We ran r2SCAN+D3(BJ) on CaCdAsH (space group No. 186) (+1.5% uniaxial strain along [11-20]) (remark: without LO-TO splitting) and found that its highest zone-center phonon is 1380 cm⁻¹.
We ran r2SCAN meta-GGA on InAl3As4 (space group I-42m) and found that its volume is 24.1 Å³ per atom.
We ran DFT (PBEsol) on ordered CaCuAs0.5Sb0.5 (space group No. 38) and found that its density of states within about 0.4 eV of the Fermi level is 0.250 states/eV per atom.
When ordered Ge0.5Si0.5O2 (space group No. 13) is calculated with DFT (PBEsol) (remark: without LO-TO splitting), the highest zone-center phonon is 845 cm⁻¹.
When alpha-B (space group No. 166) (-1.2% biaxial strain in the (0001) plane) is calculated with MACE-MPA-0+D3(BJ) (machine-learned potential), the energy relative to the unstrained cell is 3.060 meV/atom and the mean in-plane stress, positive in tension is -5.926 GPa.
We ran HISS on SrP4 (space group No. 14) and found that its calculated smallest direct gap is 1.651 eV.
When Sr2AuP (space group No. 225) is calculated with r2SCAN meta-GGA, the volume is 26.6 Å³ per atom.
We ran HSE06 hybrid DFT on Mg3AuAg2 (space group No. 123) and found that its bulk modulus is 69 GPa.
We ran HSE06 hybrid DFT on RbZnAs (space group No. 129) and found that its calculated smallest direct gap is 0.674 eV.
When ordered Sr0.5Ca0.5GeSe2 (space group No. 10) (+1.2% biaxial strain in the (001) plane) is calculated with PET-OMat-S (machine-learned potential), the energy relative to the unstrained cell is 1.890 meV/atom and the mean in-plane stress, positive in tension is 0.954 GPa.
When Mn2FePb (space group P4/mmm) is calculated with HSE06 hybrid DFT (remark: doubtful), the elastic constant C44 is 27.29 GPa, the Poisson's ratio (Hill average) is 0.277, the longitudinal speed of sound in a polycrystal is 3.750 km/s, the transverse speed of sound in a polycrystal is 2.083 km/s and the elastic Debye temperature is 261.9 K.
When InGaSeTe (space group P3m1) (-1% biaxial strain in the (0001) plane) is calculated with HSE06+D3 (remark: without LO-TO splitting), the highest zone-center phonon is 261 cm⁻¹.
When NbS2F2 (space group No. 2) (at 2 GPa) is calculated with rVV10 (remark: without LO-TO splitting), the highest zone-center phonon is 560 cm⁻¹.
We ran PET-OMat-S (machine-learned potential) on ordered Hf0.5Zr1.5Ni (space group No. 99) and found that its lowest optical phonon at the zone centre (negative if imaginary) is 53.80 cm⁻¹.
When CaZn5Te6 (space group No. 162) is calculated with HSE06 hybrid DFT, the formation energy is -0.48 eV per atom.
We ran PET-OMAD-S (machine-learned potential) on TiNbCu2Si4 (space group No. 99) (remark: without LO-TO splitting) and found that its highest zone-center phonon is 366 cm⁻¹.